Simulation summary

Calculations on a surface Al atom (bonded to 4 O, and to Cl of the adsorbate; 1.0 Å below the adsorbate-free surface's top heavy atom) beside intact adsorbed HfCl4 on clean amorphous Al<sub>2</sub>O<sub>3</sub> (adsorbed at an areal density of 0.90/nm²) with HSE06 ΔSCF on r2SCAN+rVV10 geometries (remark: its lab check passed, but had no case like this; one small patch, and a learned potential made the glass; at best metastable, as a reacted form is lower) yield a core-level Al 2p3/2 binding-energy shift (relative to the substrate's own line) of 0.58 eV.
Calculations on an Al atom (in CH3AlCl; bonded to C and Cl, and to 2 N of the surface) of the adsorbed product of the step N-H* + AlMe2Cl → N-AlMeCl* + CH4 on AlN (10-10) face with all top aluminum sites singly occupied by NH<sub>2</sub> and all top nitrogen sites singly occupied by hydrogen (adsorbed at an areal density of 1.08/nm²) with r2SCAN ΔSCF on r2SCAN+rVV10 geometries (remark: not checked against measurements; the product may have lower forms) yield a core-level Al 2p3/2 binding-energy shift (relative to Al bonded to 2 C and Cl in gaseous AlMe2Cl) of -2.42 eV, an initial-state part of the Al 2p3/2 shift (relative to Al bonded to 2 C and Cl in gaseous AlMe2Cl) of -0.93 eV and a final-state (screening) part of the Al 2p3/2 shift (relative to Al bonded to 2 C and Cl in gaseous AlMe2Cl) of -1.49 eV.